DFT results

1. CoPt [No. 221]: DFT-PBEsol (remark: doubtful: the cell is unstable against strain in DFT) elastic constant C11 128.2 GPa, elastic constant C12 297.4 GPa, elastic constant C44 142.3 GPa
2. InYO3 [No. 156]: MACE-MPA-0+D3(BJ) (machine-learned potential) (remark: doubtful: the cell is unstable against strain in DFT) elastic constant C11 218.3 GPa, elastic constant C12 169.4 GPa, elastic constant C13 113.0 GPa, elastic constant C33 189.3 GPa, elastic constant C44 64.53 GPa
3. bcc lanthanum: DFT-PBEsol (remark: doubtful: the cell is unstable against strain in DFT) elastic constant C11 -13.24 GPa, elastic constant C12 49.13 GPa, elastic constant C44 4.44 GPa [observed: C44 10 GPa (bcc, bcc phase, stabilised by temperature)]
4. titanium dioxide [No. 137]: DFT-r2SCAN (remark: doubtful: the cell is unstable against strain in DFT) elastic constant C11 275.8 GPa, elastic constant C12 363.7 GPa, elastic constant C13 66.06 GPa, elastic constant C33 171.9 GPa, elastic constant C44 -144.2 GPa
5. NiCu2 [No. 225]: vdW-DF2 elastic constant C11 61.48 GPa, elastic constant C12 51.69 GPa, elastic constant C44 -20.85 GPa
6. Ag2HgGe [No. 216]: PET-MAD-S 1.6 (machine-learned potential) elastic constant C11 56.09 GPa, elastic constant C12 81.61 GPa, elastic constant C44 7.90 GPa
7. PtAgCu2 [No. 123]: EAM (force field) (remark: doubtful: it relaxed to a cell whose proportions differ from the given one's by over 8%) elastic constant C11 189.4 GPa, elastic constant C12 22.07 GPa, elastic constant C13 110.1 GPa, elastic constant C33 195.9 GPa, elastic constant C44 63.88 GPa
8. PbZnSeTe [No. 160]: PET-MAD-S 1.6 (machine-learned potential) elastic constant C11 50.86 GPa, elastic constant C12 24.85 GPa, elastic constant C13 22.15 GPa, elastic constant C33 45.66 GPa, elastic constant C44 -1.41 GPa
9. sodium metathioborate [No. 160]: PET-OMAD-S (machine-learned potential) elastic constant C11 23.08 GPa, elastic constant C12 96.30 GPa, elastic constant C13 23.66 GPa, elastic constant C33 133.2 GPa, elastic constant C44 -45.57 GPa
10. YLiOTe [No. 156]: MACE-MPA-0 (machine-learned potential) elastic constant C11 85.89 GPa, elastic constant C12 67.06 GPa, elastic constant C13 30.36 GPa, elastic constant C33 113.2 GPa, elastic constant C44 -11.48 GPa
11. Sm2CuS4 [No. 139]: PET-OMat-S (machine-learned potential) elastic constant C11 159.4 GPa, elastic constant C12 42.54 GPa, elastic constant C13 53.78 GPa, elastic constant C33 142.2 GPa, elastic constant C44 -14.77 GPa
12. CdTiO3 [R3c], on the lattice of CdZrO3: DFT-r2SCAN elastic constant C11 150.6 GPa, elastic constant C12 66.24 GPa, elastic constant C13 0.82 GPa, elastic constant C33 82.70 GPa, elastic constant C44 8.79 GPa